We ran DFT-HSE06 on Y3ScO6 (space group Ibca) and found that its calculated band gap is 5.81 eV.

When Li2TaNbO4 (space group Amm2) is calculated with HSE06 with spin-orbit coupling, the calculated band gap is 2.37 eV.

We ran DFT-r2SCAN on Ca7MgCd2O10 (space group Cm) and found that its density is 4.34 g/cm³, its energy above competing phases is 32 meV/atom and its cohesive energy is 5.12 eV/atom.

When KNa2AuO2 (space group Pnnm) is calculated with DFT-r2SCAN, the density is 4.87 g/cm³, the energy above competing phases is -22 meV/atom and the cohesive energy is 3.23 eV/atom.

We ran r²SCANh on KMg7Zn15GaN16 (space group P3m1) and found that its energy of formation is -0.28 eV per atom.

When Gd5Sc3O12 (space group R-3) is calculated with DFT-HSE06, the calculated band gap is 5.49 eV.

We ran r²SCAN+rVV10 on RhPdAuIn2 (space group Amm2) and found that its density is 12.49 g/cm³, its energy above competing phases is 47 meV/atom, its cohesive energy is 4.29 eV/atom and its states at Fermi level is 0.39 per eV per atom.

When CaSc2HfTe6 (space group P-31m) is calculated with r²SCAN+rVV10, the bulk modulus is 33 GPa.

When Be3SiPS2Cl3 (space group Fmm2) is calculated with r²SCAN+rVV10, the density is 2.34 g/cm³, the energy above competing phases is 38 meV/atom and the cohesive energy is 4.20 eV/atom.

When TiZnSb (space group P4/nmm) is calculated with DFT-r2SCAN, the calculated band gap is 0.00 eV.

When RbYTeSe (space group R3m) is calculated with DFT-r2SCAN, the shear modulus is 21 GPa and the Young's modulus is 53 GPa.

When N2O (space group Pnma) is calculated with an optimally tuned hybrid, the calculated band gap is 10.95 eV.

We ran DFT-r2SCAN on V4Mn5Co (space group P4/m) and found that its bulk modulus is 112 GPa.

We ran r²SCAN+rVV10 on the (0001) surface of CsLi3Ba4Sb3 (space group P-6m2) and found that its surface energy is 0.18 J/m².

When Sc5SbTe5 (space group C2/m) is calculated with r²SCAN+rVV10, the net moment is 0.00 μB per atom.

When ordered Ge0.75Si0.25 (space group P3m1) is calculated with r²SCAN+rVV10, the energy of formation is 0.03 eV per atom.

When Na3GeTe3 (space group P21/c) is calculated with r²SCAN+rVV10, the density is 4.00 g/cm³, the energy above competing phases is 11 meV/atom and the cohesive energy is 2.92 eV/atom. Experiment gives Na3GeTe3 (monoclinic) a density of 3.91 g/cm³ (X-ray density).

When TiTaS (space group P4/nmm) is calculated with DFT-r2SCAN, the net moment is 0.00 μB per atom.

We ran DFT-HSE06 on Ag2Al2TeS3 (space group C2) and found that its net moment is 0.00 μB per atom.

We ran DFT-HSE06 on Mg7Cd5O12 (space group P-3m1) and found that its calculated band gap is 1.58 eV.

When NdYSeS2 (space group Pnma) is calculated with HSE06+D3, the energy of formation is -2.41 eV per atom.

When InSi18As6 (space group P1) is calculated with DFT-r2SCAN, the net moment is 0.00 μB per atom.

We ran DFT-r2SCAN on Rb3Bi2V3O12 (space group C2/c) and found that its shear modulus is 26 GPa and its Young's modulus is 65 GPa.

We ran DFT-r2SCAN on a v_O⁰ center in Lu7SnW11SbO48 (space group P1) (under oxygen-rich conditions) and found that its defect formation energy is 2.18 eV.